- reaction Ir(acac)3(g) + 9/2 CH3CH2OH(g) → Ir(s) + 21/2 CH3CHO(g) + 3/2 C2H4(g), acac: acetylacetonate: r2SCAN+rVV10//rev-vdW-DF2 (remark: this method missed its lab check, putting depositions too far uphill) reaction energy (electronic) 6.46 eV, Gibbs free energy of reaction at 200 °C and 1 bar partial pressure of each gas -0.14 eV, Gibbs free energy of reaction at 300 °C and 1 bar partial pressure of each gas -1.32 eV, Gibbs free energy of reaction at 400 °C and 1 bar partial pressure of each gas -2.49 eV
- 4H-silicon carbide (P63mc), P_C-F_C complex, most stable configuration of each charge state: DD-r2SCAN (remark: not checked against measurements) transition level ε(0/+) measured from the VBM 2.78 eV, ∂(ε(+1/0) − E_VBM)/∂P 2 meV/GPa, pressure derivative of the (+1/0) level depth below the conduction-band minimum 1 meV/GPa